- AuEuSb in P6_3/mmc, No. 194: r²SCAN+rVV10 spin moment of europium 6.89 Bohr magnetons
- rock-salt europium sulfide: PBE0 spin moment of europium 6.89 Bohr magnetons
- Eu (europium) in Im-3m, No. 229: optB86b-vdW spin moment of europium 7.03 Bohr magnetons [experimental value: Eu (phase not stated): ordered moment 5.9 μB (for Eu, 4.2 K, neutron diffraction)]
- EuKGeS4 in P2_1, No. 4: PBE+D3 spin moment of europium 6.37 Bohr magnetons
- K2EuGeSe5 in P21/c: HSE06 spin moment of europium 6.93 Bohr magnetons
- EuB6 in Pm-3m: r²SCAN+D3 spin moment of europium 6.72 Bohr magnetons
- EuWO4 in I41/a: HSE06+D3 (remark: D3 may have made this false) spin moment of europium 6.79 Bohr magnetons, spin moment of tungsten 0.01 Bohr magnetons
- Zn2EuP2 in P-3m1, No. 164: BLYP spin moment of europium 6.78 Bohr magnetons
- MgEu9B20O41S2 in P6_3/m, No. 176: PBE spin moment of europium 6.34 Bohr magnetons
- In2EuAs2 in P6_3/mmc, No. 194: r²SCAN+D4 spin moment of europium 6.86 Bohr magnetons
- CdEuGeS4 in Ama2, No. 40: BLYP spin moment of europium 6.83 Bohr magnetons
- In2Eu3P4 in Pnnm, No. 58: B3LYP spin moment of europium 6.90 Bohr magnetons
- rock-salt europium selenide in Fm-3m, No. 225: r2SCAN spin moment of europium 6.79 Bohr magnetons [experimental value: ordered moment 6.96 μB (NaCl type, for Eu, extrapolated to 0 K)]
- EuSe2 in I4/mcm: HSE06+D3 spin moment of europium 6.90 Bohr magnetons
- EuKSiS4 in P2_1, No. 4: r2SCAN spin moment of europium 6.35 Bohr magnetons
- Cd2EuP2 in P-3m1, No. 164: rVV10 spin moment of europium 6.74 Bohr magnetons
- EuPd2Si2 in I4/mmm: r2SCAN spin moment of europium 6.71 Bohr magnetons
- cubic perovskite europium titanate: r2SCAN spin moment of europium 6.62 Bohr magnetons
- CdEuGeSe4 in Ama2, No. 40: optB86b-vdW spin moment of europium 6.75 Bohr magnetons
- EuMnO3 (europium manganite) in Pnma, No. 62: HSE06 spin moment of europium 5.88 Bohr magnetons, spin moment of manganese 3.29 Bohr magnetons
- ZnEu2BaO5 in Pnma, No. 62: revPBE+D3 spin moment of europium 6.03 Bohr magnetons
- IrEuGe3 in I4mm, No. 107: HSE06 spin moment of europium 6.89 Bohr magnetons
- Ir2EuSi2 in I4/mmm, No. 139: r²SCAN+rVV10 spin moment of europium 6.66 Bohr magnetons
- double perovskite EuBa2SbO6: r2SCAN spin moment of europium 5.90 Bohr magnetons